Simulation summary

[r²SCAN] Cs2Cu2ZrTe4 (space group C222), Lu substituting for Zr, 1 in 4: substitution energy = 0.39 eV
[LDA+U] YCuF6 (space group R-3), Cd substituting for Cu, 1 in 4: total magnetization of the cell = 7 μB, largest atomic spin magnetic moment = 1.135 μB
[HSE06] PdPtNi3 (space group Pm) (remark: doubtful: it includes the strain energy of another functional's geometry): formation energy per atom = -0.26 eV/atom
[r²SCAN] strontium pyroantimonate (space group Cmc2₁, No. 36): formation energy per atom = -2.28 eV/atom
[optB88-vdW] Hf₄C₃O (space group Cmmm, No. 65): DOS within ~0.4 eV of EF = 0.227 states/eV per atom
[PBEsol] Ta₃VN₄ (space group P6̄m2, No. 187): bulk modulus B0 = 354 GPa
[r²SCAN] Sr₂PdZnAl₆ (space group R3̄, No. 148), indium dopant on an aluminum site (InAl), substitution level 1/24: unit cell dimension a = 6.633 angstrom, cell parameter along the c axis = 17.36 angstrom, mean dopant–neighbour distance over the 7 closest atoms = 2.831 angstrom, atomic volume change ΔΩ/Ω0 = 0.982 %
[PBEsol] La₂Nb₂O₅S₂ (space group I4/mmm, No. 139): DOS within ~0.4 eV of EF = 0.354 states/eV per atom
[PBEsol] Rb₂MgCl₂Br₂ (space group I4/mmm, No. 139), neutral vacant bromine site (VBr), 35-atom simulation cell, with respect to the elemental phases: E_f = 4.08 eV
[LDA] Li₂In₂SiS₆ (space group Cc, No. 9), neutral vacant sulfur site (VS) (site 6 of 6), 44-atom simulation cell, with respect to the elemental phases (remark: doubtful: it includes the strain energy of another functional's geometry): E_f = 2.51 eV
[LDA] Al5PSb4 (space group R3m) (remark: doubtful: it includes the strain energy of another functional's geometry): formation energy per atom = -0.20 eV/atom
[r²SCAN] Nb₆Mn₅Ru (space group Immm, No. 71), neutral vacant niobium site (VNb) (next to 7 Mn, 6 Nb and 1 Ru), 24 atoms/cell (remark: doubtful: the average over energy may be far from the value at the Fermi level itself, and can even change the other way): DOS within ~0.4 eV of EF = 0.650 states/eV per atom
[r²SCAN] Hf4GeC2Bi (space group P-6m2): unit cell dimension a = 3.364 angstrom, cell parameter along the c axis = 13.86 angstrom, calculated density = 12.46 g/cm3, mean nearest-neighbor separation = 2.459 angstrom, minimum distance between any two atoms = 2.279 angstrom
[SevenNet-0 (machine-learned potential)] RuAl₂ (space group I4/mmm, No. 139), palladium dopant on an aluminum site (PdAl), substitution level 1/18: substitution energy = 0.36 eV
[PBEsol] ScMo5 (space group C2/m), (100) surface, 9.6 Å film: E_surf = 3.35 J m⁻²
[PBEsol] Ca₄Pd₂N (space group I4/mmm, No. 139): bulk modulus B0 = 52 GPa